At the BEEF-vdW on rev-vdW-DF2 geometries level, an ordered monolayer of the phosphonic acid C11H25O4P (R-PO(OH)2 → RPO3H* + ½ H2, R = 11-hydroxyundecyl) on bare Co(0001) (4.76 molecules per nm², 1 per cell) (remark: not checked against measurements; uncertain by about 0.2 μB) shows a FM slab spin moment difference, coated minus uncoated of 0.0 μB per molecule.